CaTiO3/CaHfO3 superlattice (perovskite structure, (111) orientation), sublayers of 1 and 1 cation planes, respectively, stress-free P21/c structure by DFT (PBEsol) (remark: not checked against measurements) → minimum Γ-point optical phonon wavenumber (40-atom cell, without LO/TO splitting) 82 cm^-1, frequency of the highest zone-center optical mode (40 atoms per cell, no LO/TO splitting) 793 cm^-1
Pb-doped SrTiO3 perovskite (6 Pb replacing Sr per 8 f.u.), single SQS, zero stress, space group P4mm by DFT (PBEsol) (remark: not checked against measurements) → minimum Γ-point optical phonon wavenumber (40-atom cell, without LO/TO splitting) 53 cm^-1, frequency of the highest zone-center optical mode (40 atoms per cell, no LO/TO splitting) 810 cm^-1
(101)-oriented TiO2/GeO2 superlattice in the rutile structure, sublayers of 1 and 3 cation planes, respectively, stress-free P21/c structure by DFT (PBEsol) (remark: not checked against measurements) → minimum Γ-point optical phonon wavenumber (48-atom cell, without LO/TO splitting) 39 cm^-1, frequency of the highest zone-center optical mode (48 atoms per cell, no LO/TO splitting) 804 cm^-1
rocksalt CaO with 4 Ca replaced by Ba in a supercell of 16 formula units, one SQS realization, zero-stress geometry, s.g. P1 by DFT (PBEsol) (remark: not checked against measurements) → minimum Γ-point optical phonon wavenumber (32-atom cell, without LO/TO splitting) 76 cm^-1, frequency of the highest zone-center optical mode (32 atoms per cell, no LO/TO splitting) 489 cm^-1